Calculations on gaseous ZrCpBr⁻ (quartet, anion of: bromo(cyclopentadienyl)zirconium) with ωB97X-D3(BJ) (remark: a ground state's spin is unsure) yield a shortest Zr–C bond length (central atom to ligand) of 2.447 angstrom, a largest Zr–C separation between centre and ligand of 2.452 angstrom, an interatomic distance d(Zr-Br) of 2.630 angstrom and a Br–Zr–Cp(centroid) of 179 degrees.
Calculations on gaseous ZrCpMe⁻ (quartet, anion of: (cyclopentadienyl)(methyl)zirconium) with ωB97X-D3(BJ) (remark: a ground state's spin is unsure) yield a shortest Zr–C bond length (central atom to ligand) of 2.347 angstrom, a largest Zr–C separation between centre and ligand of 2.516 angstrom and a C–Zr–Cp(centroid) of 162 degrees.
With ωB97X-D3(BJ), we obtain for gaseous ZrCpH2⁺ (singlet, cation of: (cyclopentadienyl)dihydridozirconium) a shortest Zr–C bond length (central atom to ligand) of 2.393 angstrom, a largest Zr–C separation between centre and ligand of 2.431 angstrom, a distance between the central Zr atom and a coordinating H atom of 1.806 angstrom, a cyclopentadienyl–zirconium–hydrogen angle of 100 degrees and a hydrogen–zirconium–hydrogen angle of 113 degrees.
Calculations on gaseous Zr(allyl)Cl3⁺ (doublet, cation of: (allyl)trichlorozirconium) with ωB97X-D3(BJ) yield a shortest Zr–C bond length (central atom to ligand) of 2.556 angstrom, a largest Zr–C separation between centre and ligand of 2.694 angstrom, a distance between the central Zr atom and a coordinating Cl atom of 2.281 angstrom, a minimum bond angle θ(Cl–Zr–Cl) of 110 degrees, a widest Cl–Zr–Cl angle of 113 degrees and a smallest Cl-Zr-allyl angle of 103 degrees.
Calculations on gaseous ZrCp(OH) (name: (cyclopentadienyl)(hydroxo)zirconium) with ωB97X-D3(BJ) yield a shortest Zr–C bond length (central atom to ligand) of 2.447 angstrom, a largest Zr–C separation between centre and ligand of 2.551 angstrom, an interatomic distance d(Zr-O) of 1.951 angstrom and a cyclopentadienyl–zirconium–oxygen angle of 174 degrees.
Calculations on gaseous Zr(MeCp)(OtBu)3 with PBE0-D3(BJ) yield a shortest Zr-C bond in the coordination sphere of the central atom of 2.549 angstrom, a longest Zr–C distance from central atom to ligand of 2.579 angstrom, a shortest Zr-O bond in the coordination sphere of the central atom of 1.925 angstrom, a longest Zr–O distance from central atom to ligand of 1.937 angstrom, a q_IAO of the central Zr of 1.51 e and a Bader charge of the central Zr atom of 2.51 e.
Calculations on gaseous ZrCp2(OH)2 with PBE0-D3(BJ) yield a shortest Zr-C bond in the coordination sphere of the central atom of 2.533 angstrom, a longest Zr–C distance from central atom to ligand of 2.562 angstrom, a coordination bond length Zr-O, central atom to ligand of 1.990 angstrom, a q_IAO of the central Zr of 1.48 e and a Bader charge of the central Zr atom of 2.36 e.
With PBE0-D3(BJ), we obtain for gaseous Zr(MeCp)(OH)3 a shortest Zr-C bond in the coordination sphere of the central atom of 2.521 angstrom, a longest Zr–C distance from central atom to ligand of 2.562 angstrom, a coordination bond length Zr-O, central atom to ligand of 1.946 angstrom, a q_IAO of the central Zr of 1.58 e and a Bader charge of the central Zr atom of 2.53 e.
Calculations on gaseous Zr(MeCp)(NH2)3 with PBE0-D3(BJ) yield a shortest Zr-C bond in the coordination sphere of the central atom of 2.488 angstrom, a longest Zr–C distance from central atom to ligand of 2.599 angstrom, a coordination bond length Zr-N, central atom to ligand of 2.056 angstrom, a q_IAO of the central Zr of 1.43 e and a Bader charge of the central Zr atom of 2.38 e.
Calculations on gaseous Zr(MeCp)(OEt)3 with PBE0-D3(BJ) yield a shortest Zr-C bond in the coordination sphere of the central atom of 2.532 angstrom, a longest Zr–C distance from central atom to ligand of 2.560 angstrom, a coordination bond length Zr-O, central atom to ligand of 1.934 angstrom, a q_IAO of the central Zr of 1.51 e and a Bader charge of the central Zr atom of 2.50 e.
Calculations on gaseous ZrCp2Me2 (name: bis(cyclopentadienyl)dimethylzirconium) with ωB97X-D3(BJ) yield a shortest Zr–C bond length (central atom to ligand) of 2.262 angstrom, a largest Zr–C separation between centre and ligand of 2.527 angstrom, a carbon–zirconium–carbon angle of 98 degrees, a C–Zr–Cp(centroid) of 105 degrees and a ∠(Cp_cent–Zr–Cp_cent) of 133 degrees.